DFT results

With optB88-vdW//rev-vdW-DF2, we obtain for the reaction SiH3Cl* → SiH3* + Cl* on Co/Si-terminated CoSi(100) precovered with 1.9 (EtCp) per nm² (periodic surface cell of 1.56 square nanometres) (remark: the same calculation in rev-vdW-DF2 missed its lab check on clean surfaces' barriers) a reverse barrier referenced to the products adsorbed separately of 0.53 eV and a transition-state level on the energy profile, with the gas-phase reactant as zero of -1.25 eV. Calculations on the reaction Si2H6* → SiH3SiH2* + H* on Ir(211) precovered with 12.8 F per nm² (1.09 nm² cell) with RPBE//rev-vdW-DF2 (remark: the layer rearranges into a higher form than its reference, and a lower one may exist; an adsorbate has partly split; an adsorbed state may be short-lived; the barrier may be too low, as DFT didn't follow the whole path; an earlier saddle may be higher) yield a reverse barrier referenced to the products adsorbed separately of 0.74 eV.